Simulation summary

At the r2SCAN+rVV10 level, Rb2CuPd2S4 (Cmcm) (remark: the magnetic order is undecided) shows a largest atomic moment of 0.38 μB, a magnetisation of 0.00 T and a lead of parallel spins over the best other order of -1 meV per magnetic atom.
At the HSE06 hybrid DFT level, Ca2NbMoO6 (P21/c) shows a largest atomic moment of 1.58 μB, a magnetisation of 0.00 T and a lead of parallel spins over the best other order of -42 meV per magnetic atom.
At the r2SCAN+U level, RbCr2OsO6 (P6322) (remark: the magnetic order is undecided) shows a largest atomic moment of 2.43 μB, a magnetisation of 0.00 T and a lead of parallel spins over the best other order of -48 meV per magnetic atom.
According to r2SCAN+U, Mg3VO4 (I4132) has a largest atomic moment of 2.19 μB, a magnetisation of 0.00 T and a lead of parallel spins over the best other order of -204 meV per magnetic atom.